DFT results

| Formula | Symmetry | System | Theory | Remark | Result |
|---|---|---|---|---|---|
| alpha-quartz SiO2 | P3221 | Zr on Si's site next to Zr on Si's site, charge +1, spin 1/2, about C1 symmetry, nucleus: Si with 4 O at 1.61 Å, 4.24 Å from the atom with the most spin | r2SCAN on HSE06 geometries | the isotropic part lacks core polarization | isotropic ²⁹Si hyperfine parameter A_iso -0.64 MHz; ²⁹Si anisotropic hyperfine parameter b (with A∥ = a + 2b) -0.24 MHz |
| Cr-doped Rh Σ5 (210)[001] symmetric tilt grain boundary (fcc) | - | area per solute atom of 0.81 nm² | r2SCAN | not checked against measurements; the host has moments that may be an artifact | surface segregation energy from a substitutional site in bulk Rh, solute left at its as-cleaved site (negative if bound) 0.07 eV |
| bare rutile TiO2(110) | - | ordered monolayer of the phosphonic acid C2H7O3P (R-PO(OH)2 → RPO3H* + H*, R = ethyl, H* on a surface anion) | BEEF-vdW on rev-vdW-DF2 geometries | not checked against measurements; sensitive to the slab's thickness; a small difference, which magnifies errors; at one density or more, not every molecule is bonded to the surface; at one density or more, a proton has passed between the heads, so the equation gives their average form; at one density or more, protons moved, so the layer isn't quite the equation's product | grafting energy per additional molecule between grafting densities of 3.49 and 5.23 nm⁻² (negative = favourable) -0.4 eV |
| clean Mo(110) surface | - | band of the bend of CH bonded to two C and three Mo (mixed with the C-C stretch of C bonded to three C and Mo; the 4th highest in wavenumber of 4 such; one mode per cell) at the reacting site after the step Pt(MeCp)Me3 → Pt(MeCp)Me2* + Me*, slab model with a cell area of 1.1 nm² | PBEsol | such values missed their lab check in r2SCAN+rVV10; other bonds also changed, which the equation doesn't show; the product may have lower forms | ω_harm 898 cm⁻¹ |
| InSb (F-43m) with Se on 3.12% of the Sb sites (4.5×10²⁰ cm⁻³) | - | periodic array of neutral dopants, at the undoped r2SCAN+rVV10 lattice, no spin-orbit coupling | LAK on r2SCAN geometries | the same calculation in HSE06 missed its lab check | calculated band-gap change ΔE_g for jellium electron doping of the pure host to the same carrier concentration -0.005 eV |
| a free-standing (001) film of 6 cation layers cut from polar orthorhombic (Pca21) ZrO2 | - | polar axis c, 1×2 cell, with 2 × (OH⁻ added on the positive face and H⁺ added on the negative face), doped with 2 La for Zr and 1 O vacancy per 53 Å² cell, dopants in the outermost cation layer at the polarization's positive face | r2SCAN+rVV10 | not checked against measurements | ⟨ECoN⟩ of La 6.1; average La bond length 2.460 angstrom; mean La Bader charge 2.17 e; distance between the two closest La atoms 3.71 angstrom; shortest La–vacancy distance d(La–V_O) 2.25 angstrom; average change in host bond vectors far from the dopant sites 0.02 angstrom |
| H2 on Al/Rh-terminated RhAl(110) in the presence of preadsorbed iodine (4.9 × 10¹⁴ atoms/cm²) | - | periodic surface cell of 1.01 square nanometres | r2SCAN+rVV10//rev-vdW-DF2 | the same calculation in rev-vdW-DF2 missed its lab check on clean surfaces; it may split as it lands | weakening of adsorption relative to the clean surface (positive if weaker) 0.44 eV |
| Si(111), with one H on each top Si atom | - | band of the symmetric Si-C stretch of CH3 bonded to Si (mixed with the bend of SiH bonded to three Si; one mode per cell) at the reacting site after the step Si-H* + SiMe3(NMe2) → Si-SiMe3* + HNMe2, 1.2 nm² cell | r2SCAN+rVV10 | the product may have lower forms | ω_harm 630 cm⁻¹ |
| CdTe (F-43m) with N on 1.56% of the Te sites (2.3×10²⁰ cm⁻³) | - | periodic array of neutral dopants, at the undoped r2SCAN+rVV10 lattice, no spin-orbit coupling | TASK on r2SCAN geometries | not checked against measurements | energy difference between the valence band edge and the Fermi level (E_v − E_F) 0.075 eV; energy difference between the conduction band edge and the Fermi level (E_c − E_F) 1.917 eV |
| amorphous indium-zinc oxide (1:5 In:Zn) | - | Zn atom (bonded to 4 O; 3.39 Å from the defect) at an O vacancy holding one H (charge +1; as H on metal; the missing O was bonded to 4 Zn; nearest metals Zn at 1.9 Å, Zn at 2.0 Å, Zn at 2.0 Å, Zn at 2.6 Å and In at 3.0 Å) | r2SCAN | such values missed their lab check; a learned potential made the glass | ⁶⁷Zn quadrupolar coupling constant C_Q 18.8 MHz; asymmetry parameter η of the electric field gradient tensor 0.16 |
| elementary step CH3OH* → CH2OH* + H* on Ru(0001) precovered with 1.9 cyclopentadienyl groups per nm² | - | periodic surface cell of 1.59 square nanometres | r2SCAN+rVV10//rev-vdW-DF2 | the same calculation in rev-vdW-DF2 missed its lab check on clean surfaces' barriers; any barrier to entering the layer is left out | E_TS relative to the gas-phase reactant -0.05 eV |
| C on Si's site near the interface of nitrided SiO2 on 4H-SiC(11-20) | - | 6.8 Å into the 4H-SiC from interface 1, at a site bonded to 4 C, Fermi level at the VBM of 4H-SiC, against graphite and Si | r2SCAN | one site in one model; not checked against measurements | defect formation energy in charge state 0 3.81 eV |
| reaction Si(CH3)(NH2)2-NHSiH3 + HF + HCl (aq, Si-N cleavage, SiCN cluster model) | - | extra explicit H2O: 3, etchant: 1 mol/L, preassociated, mechanism: associative | ωB97M-V/SMD//B3LYP-D4 | this method missed its lab check; in ωB97M-V/SMD it lies below a neighboring minimum, so is no barrier from that side | TS2 free energy vs. free reactants (2 H transfers, 25 °C) -52.8 kJ mol⁻¹; Gibbs free energy of TS3 (H transfer) relative to the separated reactants at 25 °C -52.6 kJ mol⁻¹ |
| non-crystalline In–Ga–Zn oxide with [In]:[Ga]:[Zn] = 5:1:3 | - | O atom (bonded to 1 In, 1 Ga and 2 Zn; 3.21 Å from the defect) at an O vacancy holding one H (charge -1; as H on metal; the missing O was bonded to 2 In and 2 Zn; nearest metals In at 1.7 Å, In at 2.0 Å, Zn at 2.3 Å, Zn at 2.9 Å and Ga at 3.6 Å) | r2SCAN | not checked against measurements; a learned potential made the glass; it may ionize in a larger cell; metals trap two of the electrons, and in HSE06 such forms are almost never as stable as charge +1; without the cell's charged background, about 0.2 eV higher per unit of positive charge; with the core hole its sign may differ | O 1s BE shift (initial state only) vs. mean O BE of the defect-free film 0.05 eV; initial-state oxygen 1s core-electron binding energy minus that of the same atom without the defect 0.27 eV |
| α-AlF3(01-12) with one added AlF3 unit | - | ligand transfer F* + TiCl4 → Cl* + TiFCl3, which hands Cl to the added Al atom (originally bonded to 5 F; already with 2 Cl in place of as many F), 1.92 nm² cell | RPBE//r2SCAN+rVV10 | r2SCAN+rVV10 missed its lab check on barriers; a higher saddle may lie on the way; a lower path may exist; other bonds change too; the barrier may be largely the molecule's release from another site; the product has a lower form | largest cumulative energy rise from any state to a later one on the reaction and desorption pathway 0.60 eV |
| interstitial O near the interface of non-crystalline Al2O3 on β-Ga2O3(-201) | - | inside the amorphous Al2O3 film, 3.1 Å off interface 1, +2 state bonded to 2 aluminum and 1 oxygen, -2 state bonded to 3 aluminum | HSE06 | one site in one model; shallow levels aren't counted; its depth differs with its charge | ground-state charge q at the p-type limit (E_F = VBM) of β-Ga2O3 2 e; lowest-formation-energy charge state, E_F at CBM of β-Ga2O3 -2 e |
| cubic AsB | F-43m | shear plane (111), shear direction [11-2], constant isotropic confining pressure 4 GPa, all other stresses relaxed, stress and strain zeroed after pressurization | r2SCAN | not checked against measurements; another distortion may set in much earlier | theoretical strength in shear τ_th (first local maximum of the Cauchy stress) 21.6 GPa; γ_eng at τ_peak 49 % |
| 4H-CSi | - | F–Ga defect pair (F_C–Ga_Si), 4H polytype, charge +2, on the Si site with 4 C at 1.89 to 1.90 Å and the C site with 4 Si at 1.89 Å, atom: F with 2 Si at 1.88 to 2.06 Å and 1 Ga at 2.36 Å, part of the defect | HSE06 ΔSCF on r2SCAN geometries | such values missed their lab check, which had only other elements | F 1s XPS chemical shift vs. F on the C site (q = +1) 0.61 eV |
| excess carbon atom in a-TaC | - | one cell, lowest-energy site, 5 × Ta at 2.04, 2.11, 2.23, 2.25, 2.28 Å, zero-point energy not included | r2SCAN | not checked against measurements; a learned potential made the glass | solution energy at the most stable site per atom, relative to diamond -0.08 eV |
| reaction Ni(CH2CHCH2)(Cp)* → Ni(cyclo[CCHCHCHCH])(CH2CHCH2)* + H* on Ni/Si-terminated NiSi(111) precovered with 1.9 (Cp) per nm² | - | periodic surface cell of 1.54 square nanometres | harmonic transition-state theory on RPBE//rev-vdW-DF2 | may be too fast, as any rise to the separated fragments isn't counted | base-10 logarithm of the forward reaction rate constant in s⁻¹ at 200 °C 1.1; base-10 logarithm of the forward reaction rate constant in s⁻¹ at 300 °C 3.3; base-10 logarithm of the forward reaction rate constant in s⁻¹ at 400 °C 4.9; log10 of the reactive sticking probability at 300 °C, assuming no blocking by the layer -14.2 |
| pristine (10-10) facet of β-phase Si3N4 | - | C atom (in C2H3O2; bonded to 3 H and C) of reacted acetic acid (split into C2H3O2 (on Si) and H (on N)), coverage = 0.76/nm2 | r2SCAN on r2SCAN+rVV10 geometries | other products may be lower; less sure, as electrons probably drifted into a level that the hole pulls down | Bader charge on core-ionised C, counting the hole's positive charge -1.11 e; screening electrons gained by the adsorbate with the core hole (Bader count, which overstates charge transfer) 0.23 |
| Ti3SiC2 | P63/mmc | Ag migration by the vacancy mechanism, on Si's site, paired with a vacancy of Si | RPBE on r2SCAN geometries | the same calculation in r2SCAN missed its lab check; diffusion in real samples may be far faster | activation energy of diffusion with equilibrium vacancies, referenced to bulk Si 2.67 eV |
| clean Ir(111) surface | - | O atom (bonded to C and Ti) of intact adsorbed Ti(OiPr)4, coverage = 0.63/nm2 | PBEsol ΔSCF on r2SCAN+rVV10 geometries | not checked against measurements; a charge-transfer final state, so the main line may lie higher | core-level O 1s binding-energy shift (relative to O bonded to C and Ti in gaseous Ti(OiPr)4, after adding the adsorbate-free surface's work function) 0.65 eV |
| MgAl2O4 | Fd-3m | spinel structure, in shear on (111) along [11-2], other stresses relaxed | r2SCAN | - | lowest phonon frequency at 31.5% shear strain (small-supercell wavevectors, translational modes excluded, negative if imaginary) 2.91 THz |